## Nb₄Fe₇Si (space group P3̄m1, no. 164)
r2SCAN+rVV10 results
mass density: 8.16 g/cm3
decomposition energy ΔEd (compound minus competing phases): 1 meV per atom
cohesive energy: 5.73 eV/atom
electronic DOS g(EF): 0.91 per eV per atom